Q: What does r²SCAN give for Au5Zr4Mg (space group P4/mmm)?
A: The states at the Fermi level is 0.72 per eV per atom.

Task: estimate the r²SCAN result for Ga6Sr5 (space group Cmmm).
Answer: calculated band gap 0.00 eV

Q: What does HSE give for Er2CoS2O14Te2 (space group P-1) (remark: 4f levels left out)?
A: The calculated least direct gap is 4.80 eV and the calculated band gap with spin-orbit coupling is 4.75 eV.

Task: estimate the r²SCAN result for RuTa8Ti2 (space group C2/m).
Answer: plasma frequency 3.98 eV, rms Fermi velocity 2.98 ×10⁵ m/s, resistivity times mean free path 10.2 ×10⁻¹⁶ Ω m², lowest plasma frequency 3.64 eV, highest plasma frequency 4.52 eV and resistivity times mean free path along best axis 8.37 ×10⁻¹⁶ Ω m²